compound & case & theory & remark & result \\
\hline
gas-phase PtOF$_2$ fragmenting into PtOF and atomic fluorine & - & ωB97M-V//ωB97X-D3(BJ) & not checked against measurements; a ground state's spin is unsure & D_0 2.53 eV \\
beta-silicon nitride & (Ge$_{\mathrm{Si}}$ + C$_{\mathrm{Si}}$) complex, charge 0, atom: C with 4 N at 1.50 to 1.56 Å, part of the defect & HSE06 ΔSCF on r2SCAN geometries & such values missed their lab check & C 1s core-level binding energy shift relative to substitutional C on the Si site in charge state 0 0.01 eV \\
Ga$_2$O$_3$ in the amorphous phase & O atom (bonded to 3 Ga at 1.86 to 1.93 Å), no defects, quench #1 & DFT (r2SCAN) & such values missed their lab check; a learned potential made the glass & electric quadrupole coupling constant C_Q of the O-17 nucleus 6.11 MHz; EFG tensor asymmetry 0.71 \\
Mo(110), with half a layer of O in threefold hollows (2×1) & surface Mo atom (bonded to O and 10 Mo, and to O of the adsorbate; 1.1 Å below the adsorbate-free surface's top heavy atom) beside intact adsorbed acetic acid, coverage 0.89 per nm² & RPBE ΔSCF on r2SCAN+rVV10 geometries & - & E$_B$(Mo 3d5/2) (E$_F$ = 0, calibrated to one experimental line) 228.15 eV; E$_B$(Mo 3d5/2) − E$_B$(substrate Mo 3d5/2) 0.25 eV \\